Calculated properties

Q: What does r2SCAN+rVV10 give for the band of the rock of CH3 bonded to Si (the 2nd highest in wavenumber of 3 such; one mode per cell) at the reacting site after the step N-H* + SiMe3Cl → N-SiMe2Cl* + CH4 on β-Si3N4(0001) functionalized with NH2 at 6.0/nm² and NH at 6.0/nm² (1.5 nm² surface cell) (remark: not checked against measurements; the product may have lower forms)?
A: The infrared intensity (per cell, field normal to the surface) is 2.5 km/mol.

Task: estimate the GGA-PBEsol result for the band of the Si-H stretch of SiH bonded to three Si (2 modes per cell) at the reacting site after the step SiH2Cl2(g) → SiH2Cl* + Cl* (at two bonded surface atoms (bare Si and bare Si)) on otherwise H-covered Si(110) (1.3 nm² cell) (remark: not checked against measurements; the product may have lower forms; rough, from few k-points).
Answer: infrared intensity (per cell, summed over both in-plane directions) 83 km/mol

Task: estimate the GGA-PBEsol result for the band of the bend of CH bonded to two C (the 5th highest in wavenumber of 6 such; one mode per cell) at the reacting site after the step O-H* + SiPh(OMe)3 → O-SiPh(OMe)2* + MeOH on amorphous SiO2 with 4.1 OH per nm² (1.5 nm² cell) (remark: not checked against measurements; one small patch, and a learned potential made the glass; the product may have lower forms; rough, from few k-points).
Answer: infrared intensity (per cell, summed over both in-plane directions) 0.3 km/mol

Task: estimate the rev-vdW-DF2 result for the band of the symmetric Si-C stretch of CH3 bonded to Si (mixed with the motion of the slab's own bonds; rock of CH3 bonded to Si; one mode per cell) at the reacting site after the step O-H* + SiMe3(NMe2) → O-SiMe3* + HNMe2 on amorphous Al2O3 with 7.2 OH per nm² (1.1 nm² cell) (remark: not checked against measurements; one small patch, and a learned potential made the glass; the product may have lower forms).
Answer: infrared intensity (per cell, field normal to the surface) 4.9 km/mol

Q: What does r2SCAN+rVV10 give for the band of the skeletal bend at CH bonded to two C (mixed with the C-C stretch of CH bonded to two C; bend of CH bonded to two C; the highest in wavenumber of 3 such; one mode per cell) at the reacting site after the step OH* + aniline → NHPh* + H2O on HfO2(-111) (monoclinic, hydroxylated, terminal OH 2.3/nm², bridging OH 2.3/nm²) (1.3 nm² surface cell) (remark: not checked against measurements; the product may have lower forms)?
A: The infrared intensity (per cell, field normal to the surface) is 4.2 km/mol.